Computed values

r²SCAN+rVV10 gives monoclinic NaSbS2 (space group C2/c) a total magnetic moment per atom of 0.00 μB per atom.

r²SCAN+rVV10 predicts that CsTl2TaSe4 (space group I-42m) has a crystallographic density Dx of 6.46 g cm⁻³, a formation energy ΔEcp relative to the most competing phases of 13 meV atom⁻¹ and an atomization energy per atom of 3.99 eV atom⁻¹.

r²SCAN+rVV10 gives AgZr2S3Cl3 (space group P31m) a computed band gap Eg of 2.37 eV.

r²SCAN+rVV10 with independent particles and HSE06's gap, at long wavelengths gives CaTiN2 (space group P4/nmm) an IPA birefringence Δn(0) in the static limit of 0.076 and a long-wavelength refractive index (IPA) of 2.61.

DD-r²SCANH with spin-orbit coupling predicts that Sr2MgO2F2 (space group I4/mmm) has a computed band gap Eg of 6.38 eV.

DFT (LDA) gives MgTiO(PO4)F (space group P212121) (compare: mixture) a volume V calculated within the local density approximation (LDA) of 10.29 A^3/atom and a LDA formation energy of -3.095 eV atom⁻¹.

PBEsol with the coupling to phonons predicts that LiTiRuGe (space group F-43m) has a γ of 26.68 mJ/(mol K²).

DFT (r2SCAN) gives Li2IrCu (space group Pmmm) a mean atomic volume of 12.6 A^3/atom.

r²SCAN with independent particles and r²SCAN's gap predicts that BaZnAsH (space group P4/nmm) has an IPA optical dielectric constant of 8.66 and a spread in the absorption edge across light polarizations of 0.16 eV.

DFT (r2SCAN) predicts that Cs4BaI6 (space group P4/mmm) has an ion-clamped dielectric constant of 3.35.

r²SCAN with independent particles and HSE06's gap predicts that As2P2S4 (space group C2/c) has an IPA optical dielectric constant of 5.76, a V-number of 10.9, a spread in the absorption edge across light polarizations of 0.18 eV, a theoretical maximum solar cell efficiency for a film 500 nm thick of 4.7 % and an α at λ = 589 nm of 0.00 per μm.

r²SCAN+rVV10 gives chromium selenide bromide (CrSeBr) (space group I41md) a mean atomic volume of 22.9 A^3/atom.

G₀W₀@r²SCAN (with r²SCAN's spin-orbit coupling added) predicts that Li8As2Te (space group Immm) has a smallest direct bandgap in single-shot GW (G₀W₀) with spin–orbit effects of 2.54 eV and a lowest direct bandgap relative to the fundamental bandgap (one-shot GW with spin-orbit interaction) of 0.24 eV.

r²SCAN+rVV10 predicts that titanite-type CaGe2O5 (space group C2/c) has a total magnetic moment per atom of 0.00 μB per atom.

hybrid DFT (HSE06) predicts that Na2Ba2O (space group Ibam) has a mean atomic volume of 44.5 A^3/atom.

DFT (PBEsol) gives YSiB (space group P-6m2) an αK_T (PBEsol, 300 K) of 3.23 MPa/K.

DFT (r2SCAN) predicts that LuCoAl5 (space group P4/mmm) has a mean atomic volume of 16.5 A^3/atom.

r²SCAN with spin-orbit coupling predicts that KAg2P (space group P4/nmm) has an electronic band gap (r2SCAN meta-GGA, SOC included) of 0.86 eV.

DFT (r2SCAN) gives InAlSiS4 (space group I222) a mean atomic volume of 25.8 A^3/atom.

DFT (r2SCAN) gives GaAlSe3 (space group Cmc21) a formation energy of -0.83 eV atom⁻¹.

DFT (PBEsol) predicts that Pd2CuBe (space group Fm-3m) has a room-temperature resistivity of 3.9 micro-ohm cm.

DFT (r2SCAN) predicts that Rb2LiAlF6 (space group Pmm2) has a crystallographic density Dx of 3.86 g cm⁻³ and an atomization energy per atom of 4.64 eV atom⁻¹.

DFT (PBE) predicts that BiPdTe3 (space group R3m) has a crystallographic density Dx of 8.04 g cm⁻³, a formation energy ΔEcp relative to the most competing phases of 83 meV atom⁻¹, an atomization energy per atom of 2.91 eV atom⁻¹ and a DOS at EF of 0.53 per eV per atom.

DFT (r2SCAN) gives LiCu2Si (space group Fm-3m) a width of the transparency window above the lowest plasmon of 0.00 eV, a hyperbolic bandwidth of 0.00 eV, a C* value in CIELAB colour space of 45, a lightness L* of 56, a color coordinate a* of 40 and a CIE 1976 colour parameter b* of -21.